Calculations on Cu2FeO4 [I41/amd] with r²SCAN+U yield an occupation n_3d per Cu atom of 9.1, an EF-referenced center of mass of the occupied Cu 3d partial DOS of -3.71 eV, an occupation n_3d per Fe atom of 5.7, an EF-referenced center of mass of the occupied Fe 3d partial DOS of -5.52 eV, an occupation n_2p per O atom of 5.1 and an EF-referenced center of mass of the occupied O 2p partial DOS of -3.25 eV. Calculations on triclinic C7H8AgN3O4 [P-1, no. 2] with r²SCAN+rVV10 yield an occupation n_2p per N atom of 2.9, a normalized first moment of the occupied N 2p projected density of states about the VBM of -5.84 eV, an occupation n_1s per H atom of 0.6 and a normalized first moment of the occupied H 1s projected density of states about the VBM of -5.94 eV. With r2SCAN, we obtain for tetragonal ScCoNiSi2 [I-4m2, no. 119] an occupation n_3d per Sc atom of 1.9, an EF-referenced center of mass of the occupied Sc 3d partial DOS of -2.27 eV, an occupation n_3d per Co atom of 8.0, an EF-referenced center of mass of the occupied Co 3d partial DOS of -2.17 eV, an occupation n_3d per Ni atom of 8.9 and an EF-referenced center of mass of the occupied Ni 3d partial DOS of -2.66 eV. Calculations on KGdW2O8 [C2/c] with r2SCAN yield an occupation n_3p per K atom of 6.0, a normalized first moment of the occupied K 3p projected density of states about the VBM of -11.01 eV, an occupation n_5d per Gd atom of 1.1, a normalized first moment of the occupied Gd 5d projected density of states about the VBM of -2.94 eV, an occupation n_4f per Gd atom of 7.1 and a normalized first moment of the occupied Gd 4f projected density of states about the VBM of -2.14 eV. With r2SCAN, we obtain for monoclinic Rb2GdGaSi4O12 [C2/c, no. 15] an occupation n_4p per Rb atom of 6.0, a normalized first moment of the occupied Rb 4p projected density of states about the VBM of -8.73 eV, an occupation n_5d per Gd atom of 1.1, a normalized first moment of the occupied Gd 5d projected density of states about the VBM of -2.50 eV, an occupation n_4f per Gd atom of 7.1 and a normalized first moment of the occupied Gd 4f projected density of states about the VBM of -1.94 eV. Calculations on BiIrCl6 [C2] with r²SCAN+rVV10 yield an occupation n_6s per Bi atom of 2.0, a normalized first moment of the occupied Bi 6s projected density of states about the VBM of -10.07 eV, an occupation n_6p per Bi atom of 1.8, an occupation n_5d per Ir atom of 7.4, a normalized first moment of the occupied Ir 5d projected density of states about the VBM of -2.45 eV and an occupation n_3p per Cl atom of 5.3. With r²SCAN+U, we obtain for InRhPuO6 [P-31c] an occupation n_5s per In atom of 0.6, a normalized first moment of the occupied In 5s projected density of states about the VBM of -6.19 eV, an occupation n_5p per In atom of 0.7, a normalized first moment of the occupied In 5p projected density of states about the VBM of -4.68 eV, an occupation n_4d per Rh atom of 7.1 and a normalized first moment of the occupied Rh 4d projected density of states about the VBM of -2.91 eV. With r2SCAN, we obtain for CrNpOS2 [C2/m] an occupation n_2p per O atom of 4.7, an EF-referenced center of mass of the occupied O 2p partial DOS of -5.21 eV, an occupation n_3p per S atom of 4.6 and an EF-referenced center of mass of the occupied S 3p partial DOS of -4.02 eV. With r²SCAN+rVV10, we obtain for monoclinic CaZn2Br6·6H2O [C2/m, no. 12] an occupation n_3d per Zn atom of 10, a normalized first moment of the occupied Zn 3d projected density of states about the VBM of -5.33 eV, an occupation n_2p per O atom of 5.1, a normalized first moment of the occupied O 2p projected density of states about the VBM of -4.10 eV, an occupation n_1s per H atom of 0.4 and a normalized first moment of the occupied H 1s projected density of states about the VBM of -7.00 eV. With r²SCAN+rVV10, we obtain for orthorhombic La3SnSb [Cmmm, no. 65] an occupation n_5p per Sn atom of 2.9, an EF-referenced center of mass of the occupied Sn 5p partial DOS of -1.50 eV, an occupation n_5s per Sb atom of 1.5, an EF-referenced center of mass of the occupied Sb 5s partial DOS of -9.18 eV, an occupation n_5p per Sb atom of 3.6 and an EF-referenced center of mass of the occupied Sb 5p partial DOS of -2.46 eV. Calculations on monoclinic Sc8PdAu2 [C2/m, no. 12] with r2SCAN yield an occupation n_3d per Sc atom of 1.9, an EF-referenced center of mass of the occupied Sc 3d partial DOS of -1.46 eV, an occupation n_4d per Pd atom of 9.2, an EF-referenced center of mass of the occupied Pd 4d partial DOS of -3.92 eV, an occupation n_5d per Au atom of 9.5 and an EF-referenced center of mass of the occupied Au 5d partial DOS of -5.43 eV. Calculations on tetragonal YPd15Bi4 [P4/mmm, no. 123] with r2SCAN yield an occupation n_4d per Y atom of 1.9, an EF-referenced center of mass of the occupied Y 4d partial DOS of -3.09 eV, an occupation n_4d per Pd atom of 9.3, an EF-referenced center of mass of the occupied Pd 4d partial DOS of -2.92 eV, an occupation n_6s per Bi atom of 1.7 and an EF-referenced center of mass of the occupied Bi 6s partial DOS of -11.54 eV. Calculations on Ta4NbS8 [P63/mmc] with r2SCAN yield an occupation n_5d per Ta atom of 4.0, an occupation n_4d per Nb atom of 4.0, an EF-referenced center of mass of the occupied Nb 4d partial DOS of -2.95 eV, an occupation n_3p per S atom of 4.4 and an EF-referenced center of mass of the occupied S 3p partial DOS of -4.15 eV. With r2SCAN, we obtain for orthorhombic La2PdPtGe4 [Amm2, no. 38] an occupation n_5d per Pt atom of 8.9, an EF-referenced center of mass of the occupied Pt 5d partial DOS of -4.05 eV, an occupation n_4s per Ge atom of 1.4, an EF-referenced center of mass of the occupied Ge 4s partial DOS of -8.76 eV, an occupation n_4p per Ge atom of 2.7 and an EF-referenced center of mass of the occupied Ge 4p partial DOS of -3.16 eV. Calculations on triclinic C13H9IN2O2 [P-1, no. 2] with r²SCAN+rVV10 yield an occupation n_2p per N atom of 2.7, a normalized first moment of the occupied N 2p projected density of states about the VBM of -5.34 eV, an occupation n_5p per I atom of 4.9 and a normalized first moment of the occupied I 5p projected density of states about the VBM of -1.45 eV. With r2SCAN, we obtain for tetragonal Ni3AuAl2 [P4/mmm, no. 123] an occupation n_3d per Ni atom of 9.0, an EF-referenced center of mass of the occupied Ni 3d partial DOS of -1.98 eV, an occupation n_5d per Au atom of 9.7, an EF-referenced center of mass of the occupied Au 5d partial DOS of -4.75 eV, an occupation n_3p per Al atom of 2.4 and an EF-referenced center of mass of the occupied Al 3p partial DOS of -4.48 eV. With r²SCAN+U, we obtain for monoclinic SnWF6 [C2/c, no. 15] an occupation n_2p per F atom of 5.6 and a normalized first moment of the occupied F 2p projected density of states about the VBM of -5.24 eV. Calculations on Y2Rh3Si5 [C2/c] with r2SCAN yield an occupation n_4d per Y atom of 2.2, an EF-referenced center of mass of the occupied Y 4d partial DOS of -3.04 eV, an occupation n_4d per Rh atom of 8.4, an EF-referenced center of mass of the occupied Rh 4d partial DOS of -3.62 eV, an occupation n_3p per Si atom of 2.8 and an EF-referenced center of mass of the occupied Si 3p partial DOS of -4.15 eV. With r2SCAN, we obtain for tetragonal KTl4F5 [I4/m, no. 87] an occupation n_3p per K atom of 6.0, a normalized first moment of the occupied K 3p projected density of states about the VBM of -10.83 eV, an occupation n_6s per Tl atom of 1.7, a normalized first moment of the occupied Tl 6s projected density of states about the VBM of -2.63 eV, an occupation n_6p per Tl atom of 0.6 and a normalized first moment of the occupied Tl 6p projected density of states about the VBM of -2.69 eV. With r2SCAN, we obtain for La3RhC4 [C2/m] an occupation n_5d per La atom of 2.0, an EF-referenced center of mass of the occupied La 5d partial DOS of -2.78 eV, an occupation n_4f per La atom of 0.2, an EF-referenced center of mass of the occupied La 4f partial DOS of -2.50 eV, an occupation n_4d per Rh atom of 8.1 and an EF-referenced center of mass of the occupied Rh 4d partial DOS of -3.29 eV. Calculations on NaTlSrI4 [Imma] with r²SCAN+rVV10 yield an occupation n_6s per Tl atom of 2.0, a normalized first moment of the occupied Tl 6s projected density of states about the VBM of -3.93 eV, an occupation n_6p per Tl atom of 1.0, an occupation n_5p per I atom of 5.6 and a normalized first moment of the occupied I 5p projected density of states about the VBM of -1.62 eV. Calculations on orthorhombic NaBaVO4 (sodium barium orthovanadate) [Cmcm, no. 63] with r2SCAN yield an occupation n_5p per Ba atom of 5.9, a normalized first moment of the occupied Ba 5p projected density of states about the VBM of -10.15 eV, an occupation n_3d per V atom of 3.0, a normalized first moment of the occupied V 3d projected density of states about the VBM of -2.82 eV, an occupation n_2p per O atom of 5.0 and a normalized first moment of the occupied O 2p projected density of states about the VBM of -1.77 eV. Calculations on Hf4WIn3 [P4/mmm] with r2SCAN yield an occupation n_5p per In atom of 2.3 and an EF-referenced center of mass of the occupied In 5p partial DOS of -3.15 eV. With r2SCAN, we obtain for Bi5O2S5 [C2/m] an occupation n_3p per S atom of 4.6 and an EF-referenced center of mass of the occupied S 3p partial DOS of -3.70 eV.